Calculated properties

[r2SCAN+rVV10] porous organosilicate glass (SiCOH) with a CH3:Si ratio of 2:3 (Si₂₇C₁₈O₄₅H₅₄ model), reaction Si-CH3 + H2O → Si-OH + CH4 of one molecule with one Si-CH3 bond, in the cleavage product of one 1.83 Å bond selected for a low-lying TS, attacked Si originally coordinated to 3 O and 1 C, departing C to 3 H and 1 Si at 110°, 110° and 112° relative to that bond (remark: the glass is a bond-switching model): Bader charge on Si at the site of attack = 3.26 e, net Bader charge on the reacting molecule's O = -1.45 e
[r2SCAN+rVV10] amorphous hydrogenated silicon carbonitride (a-SiCN:H) containing 39 at.% hydrogen (Si₃₆N₂₂C₂₈H₅₄ model), reaction Si-C + HCl → Si-Cl + H-C of one molecule with one Si-C bond, at one 1.85 Å bond picked as typical, with the attacked Si bonded to 1 H, 1 N and 2 C, and the leaving C to 1 H and 3 Si at angles of 106°, 110° and 116° to the bond, at the transition state (remark: the glass is a bond-switching model; the highest of 2 saddles): Bader charge on Si at the site of attack = 2.79 e, QTAIM charge of the leaving C atom = -1.69 e, net Bader charge on the reacting molecule's Cl = -0.73 e, Bader charge of the transferred hydrogen = 0.06 e
[r2SCAN+rVV10] bond-switching model of amorphous SiO₂ at normal density, reaction Si-O + H2O → Si-OH + H-O of one molecule with one Si-O bond, prior to gas exposure, at one typical 1.62 Å bond between the Si to be attacked (bound to 4 O) and the leaving O (bound to 2 Si, bond angle 157°) (remark: the glass is a bond-switching model): Bader charge on Si at the site of attack = 3.27 e, QTAIM charge of the leaving O atom = -1.65 e
[r2SCAN+rVV10] a-SiC:H with 42 at.% H (modeled as Si₄₀C₄₄H₆₀), reaction Si-CH3 + HF → Si-F + CH4 of one molecule with one Si-CH3 bond, at one 1.86 Å bond picked as typical, with the attacked Si bonded to 4 C, and the leaving C to 3 H and 1 Si at angles of 107°, 113° and 114° to the bond, in the product (remark: the glass is a bond-switching model): Bader charge on Si at the site of attack = 2.90 e, net Bader charge on the reacting molecule's F = -0.87 e